Simulation summary

ordered PbGe0.5Sn0.5 (space group P-4m2, No. 115); GGA-PBEsol; energy of formation: 0.25 eV per atom
Cd3Al2O6 (space group R3m); GGA-PBE (remark: doubtful); density of states within about 0.4 eV of the Fermi level: 0.050 states/eV per atom
BaZrNi10 (space group P6/mmm, No. 191), +2% biaxial strain in the (0001) plane; GGA-PBE; density of states within about 0.4 eV of the Fermi level: 1.216 states/eV per atom; spin polarisation near the Fermi level: -37.58 %; largest spin moment on one atom: 0.427 μB; energy relative to the unstrained cell: 7.610 meV/atom; mean in-plane stress, positive in tension: 4.522 GPa
Pt2NiAg2Cu7 (space group Pmm2); SevenNet-l3i5 (machine-learned potential); lowest optical phonon at the zone centre (negative if imaginary): 65.73 cm⁻¹